First-principles data

formula  space group  method  V/N [Å^3/atom]
Zn₄Sn₂SiGeN₈  P1  DFT-PBE  12.5